First-principles data

Task: estimate the RPBE on rescaled r2SCAN geometries result for migration of the C interstitial in MoN (molybdenum nitride) (Pnma) (at the energy minimum C displaces one N atom and sits on its lattice site) (remark: not checked against measurements; a lower path may have been missed; reaching this path from the most stable site may cost more).
Answer: migration barrier for 3D diffusion without ZPE correction 3.73 eV and 3D diffusion barrier with r2SCAN zero-point correction 3.71 eV

Q: What does r2SCAN+rVV10 on rescaled r2SCAN geometries give for migration of the Cl interstitial in RuTi intermetallic (Pm-3m) (remark: not checked against measurements)?
A: The migration barrier for 3D diffusion without ZPE correction is 1.29 eV and the 3D diffusion barrier with r2SCAN zero-point correction is 1.27 eV.

Task: estimate the RPBE on rescaled r2SCAN geometries result for migration of the I interstitial in TaC (tantalum carbide) (Fm-3m) (at the energy minimum I displaces one C atom and sits on its lattice site) (remark: not checked against measurements; the small cell strains the interstitial, raising its energy; the small cell strains the saddle, raising its energy; a lower path may have been missed).
Answer: migration barrier for 3D diffusion without ZPE correction 5.03 eV and 3D diffusion barrier with r2SCAN zero-point correction 5.02 eV

Task: estimate the RPBE on rescaled r2SCAN geometries result for migration of the Ar interstitial in PtAl<sub>2</sub> intermetallic (Fm-3m) (at the energy minimum Ar displaces one Pt atom and sits on its lattice site) (remark: not checked against measurements; the lowest interstitial has a host atom off its site, which may take a high barrier to reach; in the undisturbed crystal it would dissolve less, bind to vacancies much more strongly and perhaps move faster; reaching this path from the most stable site may cost more).
Answer: migration barrier for 3D diffusion without ZPE correction 1.52 eV